Simulation summary

PW91 predicts that L12 FePt<sub>3</sub> (Pm-3m, cubic) (remark: not the ground state) has a DOS near E<sub>F</sub> (about ±0.2 eV) of 1.098 states/eV per atom, a Fermi velocity averaged over the Fermi surface of 3.056 10⁵ m/s, a spin polarisation near the Fermi level of -34.71 % and a highest spin magnetic moment among all atomic sites of 3.251 Bohr magnetons. When it is measured, the ordered moment is 3.3 μB (Cu3Au type, for Fe, atomically ordered, neutron diffraction).
rSCAN gives B2 NiAl (Pm-3m) (at 4 GPa) a DOS near E<sub>F</sub> (about ±0.2 eV) of 0.387 states/eV per atom and a Fermi velocity averaged over the Fermi surface of 7.738 10⁵ m/s.